DFT results

When Ca3Y(110) surface (#129) (8.0-Å-thick slab) is calculated with PBEsol, the density of states within about 0.2 eV of the Fermi energy is 1.400 states/eV per atom.
We ran PBEsol+DMFT on the (001) surface of Y2NiF8 (C2/m) (8.6 Å film) and found that its largest paramagnetic-state d-shell local moment at long times is 1.935 Bohr magnetons and its maximum short-time (τ = 0) d-shell moment is 1.952 Bohr magnetons.
When LiNaTe(010) surface (#62) (4.6-Å-thick slab) is calculated with PBEsol, the electron affinity is 2.26 eV.
When a neutral Co vacancy in RuCo2Al3 (P4/mmm) (24-atom cell) is calculated with r²SCAN, the density of states within about 0.4 eV of the Fermi energy is 0.462 states/eV per atom.
We ran PBEsol on the (010) surface of Na3ErCl6 (P21/c) (7.3 Å film) and found that its highest spin moment of any atom is 2.835 Bohr magnetons.
We ran r2SCAN+D3(BJ)-ATM on a neutral C-on-Si antisite (site 2 of 2) in TiMoSi2C4 (P3m1) (32-atom cell) and found that its density of states within about 0.4 eV of the Fermi energy is 0.335 states/eV per atom.
We ran r²SCAN on MoO2Sc(11-20) surface (#166) (6.0-Å-thick slab) and found that its IP is 1.81 eV.
When the (001) surface of Ti2Sn (Cmcm) (4.4 Å film) is calculated with PBEsol, the density of states within about 0.2 eV of the Fermi energy is 1.512 states/eV per atom.
When Cd8O2S3SeTe2 (#25) is calculated with PBEsol (remark: doubtful: the cell and its end members may not have kept one structure), the energy relative to the composition-weighted average of Cd8S5SeTe2 and Cd8O5SeTe2 in their Pmm2 forms is 44.80 meV atom⁻¹.
When AgBiSe3Sr(010) surface (#11) (6.3-Å-thick slab) is calculated with HSE06, the IP is 5.18 eV.
When ordered Sc0.5Ga0.25Al0.25N(010) surface (#12) (6.1-Å-thick slab) is calculated with MACE-MPA-0 (machine-learned potential), the surface energy is 1.92 J/m2.
We ran HSE06 on HfS2 (#141) and found that its calculated largest E_g near the Fermi energy is 1.265 eV and its calculated electronic gap between occupied and empty levels is 1.265 eV. In experiments on HfS2 (hexagonal), the band gap is 2.0 eV (indirect).